## lead silver selenide PbAg$_{2}$Se$_{2}$ (P-3m1)
BLYP results
computed energy gap: 0.43 eV

## ordered In$_{0.25}$Ga$_{0.5}$Al$_{0.25}$Sb (P-42m), (001) biaxial strain, ε = +2%
LDA (VWN) results
computed energy gap: 0.00 eV